Calculated properties

When interstitial Ag in zinc-blende CdS (F-43m) is calculated with DD-RSH-CAM, the shortest Ag–S separation, defect charge +1 is 2.57 angstrom.